Al4P3Sb [Cm] (+1.2% shear strain between [010] and [001]) was studied in r²SCAN, where its strain energy equals 0.502 meV atom⁻¹ and its shearing stress equals 0.595 GPa.
Within r²SCAN, cubic Hf2SiN4 [Fd-3m] (+2% biaxial strain in the (111) plane) is found to have a strain energy of 14.52 meV atom⁻¹ and an avg. in-plane stress (+ = tension) of 10.09 GPa.
Within PBE+D3(BJ), orthorhombic K2BiSbF12 [Cmmm] (+1.5% uniaxial strain along [100]) is found to have a strain energy of 0.225 meV atom⁻¹ and a uniaxial tensile stress (negative in compression) of 0.359 GPa.
orthorhombic AlTaS4 [Cmmm] (-1% uniaxial strain along [100]) was studied in MACE-MPA-0 (machine-learned potential), where its strain energy equals 1.281 meV atom⁻¹ and its uniaxial tensile stress (negative in compression) equals -2.002 GPa.
Within MACE-MPA-0+D3(BJ) (machine-learned potential), trigonal Cd2AsBr [P3m1] (-0.5% biaxial strain in the (0001) plane) is found to have a strain energy of 0.360 meV atom⁻¹ and an avg. in-plane stress (+ = tension) of -0.372 GPa.
Within PET-MAD-S 1.6 (machine-learned potential), Nb2CN [C2/m] (+4.5% uniaxial strain along [100], other dimensions held) is found to have a strain energy of 29.83 meV atom⁻¹ and a uniaxial tensile stress (negative in compression) of 17.71 GPa.
Within PET-OMAD-S (machine-learned potential), monoclinic Hf2Zr4C3N3 [C2/m] (+1.2% biaxial strain in the (100) plane) is found to have a strain energy of 5.109 meV atom⁻¹ and an avg. in-plane stress (+ = tension) of 5.608 GPa.
WMoS4 [P-3m1] (-1% biaxial strain in the (0001) plane) was studied in CHGNet 0.3.0+D3(BJ) (machine-learned potential), where its strain energy equals 2.898 meV atom⁻¹ and its avg. in-plane stress (+ = tension) equals -2.432 GPa.
rhombohedral Ge2Si3 [R3m] (+3% biaxial strain in the (0001) plane) was studied in PET-OMat-S (machine-learned potential), where its strain energy equals 20.83 meV atom⁻¹ and its avg. in-plane stress (+ = tension) equals 4.847 GPa.
Within CHGNet 0.3.0 (machine-learned potential), Ta3VO8 [P2/m] (+2% biaxial strain in the (001) plane) is found to have a strain energy of 3.213 meV atom⁻¹ and an avg. in-plane stress (+ = tension) of 2.068 GPa.
Within GGA-PBE, monoclinic InGaS3 [C2/m] (+2% biaxial strain in the (100) plane) is found to have a strain energy of 3.883 meV atom⁻¹ and an avg. in-plane stress (+ = tension) of 1.426 GPa.
Within MACE-MPA-0 (machine-learned potential), orthorhombic TaW2N3 [Amm2] (-1.5% biaxial strain in the (100) plane) is found to have a strain energy of 13.32 meV atom⁻¹ and an avg. in-plane stress (+ = tension) of -14.72 GPa.